formula  space group  system  functional  remark  result  experiment
orthorhombic FeCo  Cmmm  (100) face, d_slab = 6.9 Å  PBE  -  theoretical bandgap energy 0.00 eV  bulk FeCo (phase not stated): band gap 0 eV (metallic, no gap)
monoclinic Cd₂CaC₃N₆  C2/m  (010) face, d_slab = 10.7 Å  CHGNet 0.3.0 (machine-learned potential)  -  surface energy σ 0.22 J/m2  -
tetragonal HgCdBr₄  P4̄m2  S at the Br position (next to 2 Hg), biaxial ε_∥ = +0.75% on (001), doping level 1/16  PET-OMat-S+D3(BJ) (machine-learned potential)  -  substitution energy 1.86 eV  -
monoclinic Bi₄Se₄I₃Br  Pm  -  rev-vdW-DF2  doubtful: the cell and its end members may not have kept one structure  mixing energy relative to BiSeI and BiSeBr in the Pnma structure 2.535 meV atom⁻¹  -
orthorhombic Hf₃CaBa₂O₉  Amm2  -  PBEsol  -  ΔE_f -3.62 eV atom⁻¹  -
tetragonal Zn₅SeTe₄  I4̄  (100) face, d_slab = 9.5 Å  HSE06@PBE  -  theoretical bandgap energy 2.17 eV  -
monoclinic Pb₆S₅Se  C2/m  (100) face, d_slab = 18.9 Å  PBE  doubtful: it includes the strain energy of another functional's geometry  surface energy σ 0.40 J/m2  -
trigonal VS₂  P3̄m1  Sb at the S position, 25% Sb-doped  r²SCAN+rVV10  -  density of electronic states g(E) within roughly 0.4 eV on either side of the Fermi level 0.510 states/eV per atom; electron spin polarization in an energy window around E_F 33.47 %; net magnetic moment of the simulation cell (spin only) 2.058 μB; largest on-site spin moment 1.260 μB  -
monoclinic Al₂GaLi₃O₆  C2/m  neutral missing Li atom (site 1 of 2), 36-atom supercell  PBEsol  -  average outward relaxation of the first-neighbor shell around the defect 0.051 Å; largest displacement of a host atom 0.067 Å  -
Sn3S2Se4  C2/m  sheet, 1 layer  r²SCAN+D3(BJ)  -  average distance from each atom to its closest neighbor 2.641 Å; geometric thickness (center to center of the outermost atoms) 3.207 Å; lattice parameter a 3.769 Å; unit cell dimension b 19.54 Å  -
tetragonal SnCdS₂  P4/mmm  (110) face, d_slab = 8.4 Å  PBE+D3(BJ)  -  work function Φ 4.02 eV  -
pseudobrookite TiFe₂O₅  -  (001) face, d_slab = 10.1 Å  PBE  not the ground state  magnetic moment 1.24 μB/atom  -